First-principles data

formula  symmetry  case  experiment  functional  remark  result
monoclinic Al6 Nb1 Ti1  C2/m  biaxially strained by +1% in the (100) plane  -  WC  -  mean density of states in a window of roughly ±0.2 eV centred on EF 0.336 states/eV per atom
HfZrSn2Se8  C2  -  -  HSE06@PBE  doubtful: the step to a band edge, which was taken from another method's bands, may not hold here  calculated E_gap 1.72 eV
MgO  Fm-3m  -  band gap = 7.7 eV (approximate)  GW (G0W0@PBEsol)  -  calculated E_gap 7.24 eV
trigonal Al2 Ga1 N3  P3m1  biaxially strained by -1% in the (0001) plane  -  DFT (PBE)  -  V/N 10.8 A^3/atom
NaYbS2  R-3m  -2% uniaxial strain along [0001]  -  DFT (r2SCAN)  4f levels left out  calculated direct band gap 3.697 eV
monoclinic Ge1 O16 Si6 Sn1  C2  biaxially strained by -2% in the (010) plane  -  DFT (PBEsol)  -  distance from O to its farthest first-shell neighbor 1.768 Å; strain perpendicular to the (010) plane 0.311 %
rhombohedral Cd1 Hf2 O6 Zn1  R3  -  -  DFT (PBEsol)  -  bulk modulus K 159 GPa
orthorhombic O6 Pb1 Sr1 Ti2  Amm2  -  -  DFT (PBE)  -  V/N 12.7 A^3/atom